* noncrystalline SiO2 with a surface Si-CH3 concentration of 4.1 per nm², tricarbonyl(trimethylenemethane)ruthenium adsorbed, 1.45 nm² cell, gas at 10 Pa: transition-state theory on HSE06-D3(BJ)//r2SCAN+rVV10 (remark: not checked against measurements; one patch of a glass that a learned potential made; the slab may have a lower form) common logarithm of the fraction of sites occupied by the intact molecule at equilibrium at 250 °C, disregarding reactions -7.7